Computed values

[HSE06 + transition-state theory with r²SCAN prefactors] interstitial H in amorphous In2O3 (in cells of 150 atoms), sample #1, 150 atoms (remark: a learned potential made the glass; the activation energy is too high, to judge by measurements on In-Ga-Zn oxides): activation energy of the defect's diffusivity (charge +1, 100 to 400 °C) = 1.21 eV, log10 of the diffusivity's Arrhenius prefactor in cm²/s (charge +1, 100 to 400 °C) = -1.3
[DD-PBE0 + transition-state theory with r²SCAN prefactors] H interstitial in amorphous In-Ti-O (In:Ti = 5:1), sample #2, 155 atoms (remark: a learned potential made the glass; the activation energy is too high, to judge by measurements on In-Ga-Zn oxides): activation energy of the defect's diffusivity (charge +1, 100 to 400 °C) = 1.50 eV, log10 of the diffusivity's Arrhenius prefactor in cm²/s (charge +1, 100 to 400 °C) = -0.3
[r²SCAN + transition-state theory] H interstitial in amorphous Sn-Zn-O (Sn:Zn = 1:1), sample #5, 155 atoms (remark: a learned potential made the glass; the activation energy is too high, to judge by measurements on In-Ga-Zn oxides): activation energy of the defect's diffusivity (charge +1, 100 to 400 °C) = 1.16 eV, log10 of the diffusivity's Arrhenius prefactor in cm²/s (charge +1, 100 to 400 °C) = -1.7
[HSE06 (relaxed in HSE06) + transition-state theory with r²SCAN prefactors] H at an interstitial site in amorphous In-Ga-Mg oxide (In:Ga:Mg = 1:1:1 at. ratio), average over samples (remark: a learned potential made the glass; the activation energy is too high, to judge by measurements on In-Ga-Zn oxides): activation energy of the defect's diffusivity (charge +1, 100 to 400 °C) = 1.39 eV